compound & space group & case & method & remark & density of states within about 0.2 eV of the Fermi level [states/eV per atom] & mean Fermi velocity [10⁵ m/s] \\
\hline
niobium phosphide & P6$_3$/mmc, hexagonal & starting prototype: wurtzite & DFT (PBE) & doubtful: the k-mesh, or the interpolation on it, may be too coarse & 0.528 & 3.361 \\